DFT results

When CaMgS₂ in Cmcm is calculated with PET-OMat-S (machine-learned potential), the lowest zone-center optical phonon frequency (negative if imaginary) is -33.00 cm⁻¹. We ran PET-OMAD-S (machine-learned potential) on RbLiCdSeS in C222₁ and found that its volume is 24.9 A^3/atom. When Mg₂SnGe₂O₈ in C2/m is calculated with OFR2, the electron effective mass m* is 0.31 m_e. When Cd₄S₂SeTe in I4̄2m is calculated with GGA-PBEsol, the elastic tensor component C13 is 46.76 GPa, the elastic tensor component C33 is 64.40 GPa, the elastic tensor component C44 is 21.87 GPa, the Voigt-Reuss-Hill Poisson ratio ν_VRH is 0.365, the longitudinal sound speed in the polycrystalline material is 3.700 km s⁻¹ and the transverse sound velocity v_t of the polycrystalline aggregate is 1.704 km s⁻¹.